Within BEEF-vdW, on RPBE's structures, the (123) orthorhombic NbRh₆Ti₅ surface (#71) is found to have an E_ads of OH (BEEF-vdW) of -1.66 eV, a BEEF-vdW chlorine adsorption energy E_ads of -2.24 eV and a ΔΔE_ads(Cl − OH) from DFT with BEEF-vdW of -0.58 eV.
Within BEEF-vdW, on RPBE's structures, the (112̄1) hexagonal Ge₂V surface (#180) (slab: large) is found to have an E_ads of OH (BEEF-vdW) of -1.01 eV, an E_ads of OOH (BEEF-vdW) of 2.13 eV and a ΔΔE_ads(OH − OOH) calculated with BEEF-vdW of -3.137 eV.
Within BEEF-vdW, on RPBE's structures, the (0001) surface of Na6CuGe2 (R-3m) (remark: relaxed again to a volume 9% larger than its try's) is found to have an E_ads of OH (BEEF-vdW) of -1.45 eV, an E_ads of OOH (BEEF-vdW) of 1.65 eV and a ΔΔE_ads(OH − OOH) calculated with BEEF-vdW of -3.10 eV.
Within BEEF-vdW, on RPBE's structures, the (10-10) surface of LaNi2Cu3 (P6/mmm) is found to have an E_ads of OH (BEEF-vdW) of -1.80 eV, a BEEF-vdW chlorine adsorption energy E_ads of -2.49 eV and a ΔΔE_ads(Cl − OH) from DFT with BEEF-vdW of -0.69 eV.
Within BEEF-vdW, on RPBE's structures, the (101̄2) hexagonal CuPbSm surface (#186) is found to have an E_ads of OH (BEEF-vdW) of -2.00 eV, a BEEF-vdW chlorine adsorption energy E_ads of -2.70 eV and a ΔΔE_ads(Cl − OH) from DFT with BEEF-vdW of -0.70 eV.
Within BEEF-vdW, on RPBE's structures, the (001) surface of LaMg3Ru (P21/m) is found to have an E_ads of OH (BEEF-vdW) of -1.92 eV, a BEEF-vdW chlorine adsorption energy E_ads of -2.34 eV and a ΔΔE_ads(Cl − OH) from DFT with BEEF-vdW of -0.41 eV.
the (110) cubic CuNi₂Sn surface (#225) was studied in BEEF-vdW, on RPBE's structures, where its E_ads of OH (BEEF-vdW) equals -0.01 eV, its BEEF-vdW chlorine adsorption energy E_ads equals -1.05 eV and its ΔΔE_ads(Cl − OH) from DFT with BEEF-vdW equals -1.05 eV.
Within BEEF-vdW, on RPBE's structures, the (001) tetragonal CrNb₂Sb₅Ti₈ surface (#97) (slab: large) is found to have an E_ads of OH (BEEF-vdW) of -1.87 eV.